## Hf3Se5Te3Ti (#156), +1.6% uniaxial strain parallel to [1-100]
HSE06+D3(BJ) results
calculated VBM–CBM gap: 0.00 eV

## α-O (#12), -1% uniaxial strain parallel to [010]
HSE06+D3 results
largest atomic spin magnetic moment: 0.831 μB
strain energy per atom: 0.243 meV/atom
uniaxial stress (tension positive): -0.058 GPa

## Cd2TlAlCl4 (Cm)
r2SCAN meta-GGA results
mean atomic volume: 29.9 A^3/atom

## lanthanum nickel sulfide (LaNi2S4) (#88), spins antiparallel between neighbouring (001) planes
DFT (PBEsol) results
remark: doubtful: the cells may differ in a second way, such as a distortion that only some of them made, so their differences needn't come from the stated change
energy with respect to the ferromagnetically initialized state: 7.35 meV per Ni atom

## IrCo2PdGa4 intermetallic (#12), C2/m ordering
r2SCAN meta-GGA results
near-Fermi-level density of states (DOS, window half-width ≈ 0.4 eV): 0.341 states/eV per atom
spin polarization P close to the Fermi level: 9.46 %
largest atomic spin magnetic moment: 1.287 μB
relative energy vs. R-3m ordering: 3.328 meV/atom

## LaAu4Ga3 intermetallic (#123)
PET-OMAD-S (machine-learned potential) results
bulk modulus: 97 GPa

## Mn5W4 (P-3m1)
DFT (PBEsol) results
magnetic moment: 0.17 μB per atom

## TaV3Pd4 (Amm2)
r2SCAN meta-GGA results
mean atomic volume: 14.8 A^3/atom

## COSe (#160), +4.5% biaxial strain parallel to (10-10), zero out-of-plane strain
DFT-LDA results
remark: without LO-TO splitting
top zone-centre optical mode: 1989 cm⁻¹

## MoRu2Zn intermetallic (#225)
MACE-MPA-0 (machine-learned potential) results
formation energy per atom: -0.01 eV atom⁻¹

## yttrium scandium zinc nitride (YSc2ZnN) (#123)
DFT (PBEsol) results
formation energy per atom: -0.98 eV atom⁻¹

## BaRuGa6 intermetallic (#123)
DFT-LDA results
calculated VBM–CBM gap: 0.00 eV

## TiMoRu2 intermetallic (#123)
DFT (PBEsol) results
remark: without LO-TO splitting
top zone-centre optical mode: 284 cm⁻¹

## calcium mercury oxide (Ca2HgO3) (#164)
HSE06 hybrid DFT results
mean atomic volume: 14.0 A^3/atom

## MnFe5Pt6 intermetallic (#65), lattice fixed to that of MnFe5Ni6
r2SCAN meta-GGA results
remark: doubtful
shear modulus (VRH average): 193.1 GPa
polycrystalline Young's modulus (Hill): 515.2 GPa
Voigt-Reuss-Hill Poisson ratio ν_VRH: 0.334
longitudinal wave speed cL in a polycrystal: 6.497 km s⁻¹
aggregate shear-wave velocity VS: 3.243 km s⁻¹
Debye temperature from elastic constants: 482.2 K

## Au3Mg intermetallic (#139), +2% [001] uniaxial strain, lateral dimensions fixed
MACE-MPA-0 (machine-learned potential) results
strain energy per atom: 2.925 meV/atom
uniaxial stress (tension positive): 2.570 GPa